few-layer WSe2 (N = 4, stacking order AbA BcB AbA BcB), site order bottom to top, uppercase = anion, E_ext = D/ε0 along +z (up), fixed ions by HSE06 on r²SCAN+rVV10 geometries (remark: not checked against measurements) -> calculated E_g (E_ext = -2 V/nm) 1.369 eV, calculated E_g (E_ext = 0 V/nm) 1.693 eV, calculated E_g (E_ext = 2 V/nm) 1.325 eV
2L In2S3 (α-In2Se3 type, fourfold sides inward, AcBbA BcCaB), site order bottom to top, uppercase = anion, E_ext = D/ε0 along +z (up), fixed ions by r²SCAN+rVV10 (remark: not checked against measurements) -> calculated E_g (E_ext = -2 V/nm) 1.139 eV, calculated E_g (E_ext = -1 V/nm) 1.267 eV, calculated E_g (E_ext = -0.4 V/nm) 1.339 eV, calculated E_g (E_ext = 0 V/nm) 1.385 eV, calculated E_g (E_ext = 0.4 V/nm) 1.362 eV, calculated E_g (E_ext = 1 V/nm) 1.294 eV
α-In2Se3/α-In2Se3 bilayer (top layer fourfold side down, bottom layer fourfold side up, stacking AcBbA BcCaB), site order bottom to top, uppercase = anion, E_ext = D/ε0 along +z (up), fixed ions by HSE06 on r²SCAN+rVV10 geometries (remark: not checked against measurements) -> calculated E_g (E_ext = -2 V/nm) 1.075 eV, calculated E_g (E_ext = 0 V/nm) 1.283 eV, calculated E_g (E_ext = 2 V/nm) 1.084 eV
few-layer MoSe2 (N = 4, stacking order AbA BcB AbA BcB), site order bottom to top, uppercase = anion, E_ext = D/ε0 along +z (up), fixed ions by HSE06 on r²SCAN+rVV10 geometries (remark: not checked against measurements) -> calculated E_g (E_ext = -2 V/nm) 1.233 eV, calculated E_g (E_ext = 0 V/nm) 1.552 eV, calculated E_g (E_ext = 2 V/nm) 1.193 eV
CuInP2S6-type monolayer of CuInP2S6 in its polar form, the polar form is taken with its dipole pointing up, in an applied vertical field D/ε0, positive upward, atoms held fixed by r²SCAN+rVV10 (remark: not checked against measurements) -> calculated E_g (E_ext = -2 V/nm) 2.105 eV, calculated E_g (E_ext = -1 V/nm) 2.095 eV, calculated E_g (E_ext = -0.4 V/nm) 2.088 eV, calculated E_g (E_ext = 0 V/nm) 2.083 eV, calculated E_g (E_ext = 0.4 V/nm) 2.078 eV, calculated E_g (E_ext = 1 V/nm) 2.071 eV
AbbA BccB-stacked parallel GaSe bilayer, site order bottom to top, uppercase = anion, E_ext = D/ε0 along +z (up), fixed ions by HSE06 on r²SCAN+rVV10 geometries (remark: not checked against measurements) -> calculated E_g (E_ext = -2 V/nm) 2.391 eV, calculated E_g (E_ext = 0 V/nm) 2.464 eV, calculated E_g (E_ext = 2 V/nm) 2.383 eV
3-layer MoS2 with AbA BcB AbA stacking, site order bottom to top, uppercase = anion, E_ext = D/ε0 along +z (up), fixed ions by r²SCAN+rVV10 (remark: not checked against measurements) -> calculated E_g (E_ext = -2 V/nm) 0.918 eV, calculated E_g (E_ext = -1 V/nm) 1.053 eV, calculated E_g (E_ext = -0.4 V/nm) 1.125 eV, calculated E_g (E_ext = 0 V/nm) 1.169 eV, calculated E_g (E_ext = 0.4 V/nm) 1.125 eV, calculated E_g (E_ext = 1 V/nm) 1.053 eV
an antiparallel bilayer of MoSe2 on WSe2 in AbA BaB stacking, sites lettered from the bottom, anions in capitals, strained to a common lattice, in an applied vertical field D/ε0, positive upward, atoms held fixed by HSE06 on r²SCAN+rVV10 geometries (remark: not checked against measurements) -> calculated E_g (E_ext = -2 V/nm) 1.492 eV, calculated E_g (E_ext = 0 V/nm) 1.694 eV, calculated E_g (E_ext = 2 V/nm) 1.814 eV
4-layer stack of InSe in AbbA BccB AbbA BccB stacking, site order bottom to top, uppercase = anion, E_ext = D/ε0 along +z (up), fixed ions by LDA (remark: not checked against measurements) -> calculated E_g (E_ext = -2 V/nm) 0.585 eV, calculated E_g (E_ext = -1 V/nm) 0.648 eV, calculated E_g (E_ext = -0.4 V/nm) 0.666 eV, calculated E_g (E_ext = 0 V/nm) 0.670 eV, calculated E_g (E_ext = 0.4 V/nm) 0.665 eV, calculated E_g (E_ext = 1 V/nm) 0.646 eV